DFT results

formula; system; theory; remark; energy of the substitutional Ge above the most stable state of Ge there [eV]; energy of the pair of substitutional Ge and a vacancy on Cu sites above the most stable state of Ge there [eV]
germanium interfacial diffusion at the coincidence-lattice interface of Cu(111) against N-terminated WC-type TaN(0001); domain-matched at 4:3 surface unit cells, 30° twist, TaN carrying strains of -0.6% and -0.6%; GGA-PBEsol; "the same calculation in r2SCAN missed its lab check; an idealized interface"; 0.00; 0.34